Calculated properties

crystal  system  method  length of the newly formed V-Si bond in the product [Å]
Si(100)-2×1 with both atoms of every dimer capped by a single H  reaction Si-H* + VOCl3 → Si-VOCl2* + HCl (ligand exchange on a hydrogen-ended surface), 1.18 nm² cell  r2SCAN+rVV10  2.48